crystal & symmetry & system & method & remark & local magnetic moment of the V defect atom along the cell's [μB] \\
\hline
CuAl2 & I4/mcm & V on Cu's site & DFT (PBEsol) & it's magnetic in only some functionals & 0.00 \\
tantalum & Im$\bar{3}$m & vanadium on a lattice site & DFT (PBEsol) & it's magnetic in only some functionals & 0.00 \\
NiSi & Pnma & V on Si's site & RPBE & it's magnetic in only some functionals & 1.57 \\